TiCo2Ir intermetallic (#123) by DFT (r2SCAN) → root-mean-square Fermi speed ⟨v_F²⟩^(1/2) 3.87 10⁵ m/s, difference in squared plasma frequency (majority spin minus minority spin) -11.0 eV²
Ir3PtB (P3m1) by DFT (r2SCAN) → root-mean-square Fermi speed ⟨v_F²⟩^(1/2) 4.94 10⁵ m/s
yttrium boride YB12 (#225) by DFT (r2SCAN) → root-mean-square Fermi speed ⟨v_F²⟩^(1/2) 10.69 10⁵ m/s
yttrium scandium germanide YScGe2 (#38) by DFT (r2SCAN) → root-mean-square Fermi speed ⟨v_F²⟩^(1/2) 5.05 10⁵ m/s, plasma frequency anisotropy ωp,max/ωp,min 2.70
AlB2-type ScB2 by DFT (r2SCAN) → root-mean-square Fermi speed ⟨v_F²⟩^(1/2) 6.49 10⁵ m/s, intermediate-to-minimum plasma frequency ratio 1.1
Ta5Ge3 (I4/mcm) by DFT (r2SCAN) → root-mean-square Fermi speed ⟨v_F²⟩^(1/2) 3.11 10⁵ m/s
WMnP2 (P63/mmc) by DFT (r2SCAN) → root-mean-square Fermi speed ⟨v_F²⟩^(1/2) 3.31 10⁵ m/s
lithium tungsten oxide LiWO3 (#221) by DFT (r2SCAN) → root-mean-square Fermi speed ⟨v_F²⟩^(1/2) 8.24 10⁵ m/s
calcium germanide Ca5Ge3 (#140) by DFT (r2SCAN) → root-mean-square Fermi speed ⟨v_F²⟩^(1/2) 1.89 10⁵ m/s
tantalum platinum antimonide TaPt6Sb (#11) by DFT (r2SCAN) → root-mean-square Fermi speed ⟨v_F²⟩^(1/2) 3.24 10⁵ m/s
Mn2YPN (#63) by DFT (r2SCAN) → root-mean-square Fermi speed ⟨v_F²⟩^(1/2) 2.40 10⁵ m/s
B2 PdSc by DFT (r2SCAN) → root-mean-square Fermi speed ⟨v_F²⟩^(1/2) 7.29 10⁵ m/s
yttrium zinc telluride Y3Zn4Te (#166) by DFT (r2SCAN) → root-mean-square Fermi speed ⟨v_F²⟩^(1/2) 4.03 10⁵ m/s, intermediate-to-minimum plasma frequency ratio 1.4
scandium iron antimonide ScFeSb (#216) by DFT (r2SCAN) → root-mean-square Fermi speed ⟨v_F²⟩^(1/2) 3.06 10⁵ m/s, difference in squared plasma frequency (majority spin minus minority spin) 0.0 eV²
terbium chromium carbide TbCrC2 (#62) by DFT (r2SCAN) → root-mean-square Fermi speed ⟨v_F²⟩^(1/2) 2.98 10⁵ m/s
ZrIn3 intermetallic (#139) by DFT (r2SCAN) → root-mean-square Fermi speed ⟨v_F²⟩^(1/2) 7.19 10⁵ m/s, intermediate-to-minimum plasma frequency ratio 1.5
lanthanum yttrium silicide La3Y2Si3 (#193) by DFT (r2SCAN) → root-mean-square Fermi speed ⟨v_F²⟩^(1/2) 2.66 10⁵ m/s
TaOs intermetallic (#123) by DFT (r2SCAN) → root-mean-square Fermi speed ⟨v_F²⟩^(1/2) 6.18 10⁵ m/s
MgZr3Fe8 intermetallic (#160) by DFT (r2SCAN) → root-mean-square Fermi speed ⟨v_F²⟩^(1/2) 2.84 10⁵ m/s, difference in squared plasma frequency (majority spin minus minority spin) 3.1 eV²
Ta4NiSi (P4/mcc) by DFT (r2SCAN) → root-mean-square Fermi speed ⟨v_F²⟩^(1/2) 2.29 10⁵ m/s
Th3Al2C4 (P2/m) by DFT (r2SCAN) → root-mean-square Fermi speed ⟨v_F²⟩^(1/2) 4.44 10⁵ m/s
tin phosphide SnP3 (#166) by DFT (r2SCAN) → root-mean-square Fermi speed ⟨v_F²⟩^(1/2) 7.22 10⁵ m/s
Ti2Pd3Pt3 intermetallic (#166) by DFT (r2SCAN) → root-mean-square Fermi speed ⟨v_F²⟩^(1/2) 3.85 10⁵ m/s
palladium bismuth selenide Pd3Bi2Se2 (#12) by DFT (r2SCAN) → root-mean-square Fermi speed ⟨v_F²⟩^(1/2) 6.02 10⁵ m/s, intermediate-to-minimum plasma frequency ratio 1.2
molybdenum manganese carbide Mo3Mn3C (#227) by DFT (r2SCAN) → root-mean-square Fermi speed ⟨v_F²⟩^(1/2) 1.84 10⁵ m/s, difference in squared plasma frequency (majority spin minus minority spin) -0.5 eV²
tantalum sulfide TaS2 (#166) by DFT (r2SCAN) → root-mean-square Fermi speed ⟨v_F²⟩^(1/2) 6.21 10⁵ m/s, average plasma frequency parallel to the layers calculated with r2SCAN 5.73 eV
cesium potassium iodide Cs3K4I (#166) by DFT (r2SCAN) → root-mean-square Fermi speed ⟨v_F²⟩^(1/2) 5.51 10⁵ m/s, intermediate-to-minimum plasma frequency ratio 3.7
Nb2Pt intermetallic (#65) by DFT (r2SCAN) → root-mean-square Fermi speed ⟨v_F²⟩^(1/2) 3.07 10⁵ m/s
CaCu5-type Fe5Y (#191) by DFT (r2SCAN) → root-mean-square Fermi speed ⟨v_F²⟩^(1/2) 3.51 10⁵ m/s, difference in squared plasma frequency (majority spin minus minority spin) 10.0 eV²
Sc8B2C3 (#166) by DFT (r2SCAN) → root-mean-square Fermi speed ⟨v_F²⟩^(1/2) 2.73 10⁵ m/s, intermediate-to-minimum plasma frequency ratio 6.3
bismuth nickel selenide BiNi3Se6 (#148) by DFT (r2SCAN) → root-mean-square Fermi speed ⟨v_F²⟩^(1/2) 1.73 10⁵ m/s, intermediate-to-minimum plasma frequency ratio 2.0
technetium silicide Tc5Si3 (#140) by DFT (r2SCAN) → root-mean-square Fermi speed ⟨v_F²⟩^(1/2) 2.32 10⁵ m/s